Calculated properties

unsupported (111) nanosheet comprising 5 cationic layers of orthorhombic Pca21-ZrO2, c-axis polarization, 46 Å² cell, 4 H2O added to each surface, 1 H⁺ relocated from the positively poled to the negatively poled surface; r2SCAN+rVV10 (remark: not checked against measurements); surface stress component parallel to the 7.17 Å lattice vector (positive = tensile): 1.11 N/m; surface stress σ_s perpendicular to the 7.17 Å cell vector (negative if compressive): 0.73 N/m; surface shear stress magnitude along the 7.17 Å cell vector: 0.02 N/m